Computed values

[LDA] VNbP in No. 157, neutral point defect Vac(Nb), 27-atom cell, from the pure elements (remark: doubtful: it includes the strain energy of another functional's geometry): defect formation enthalpy ΔH_f = 3.29 eV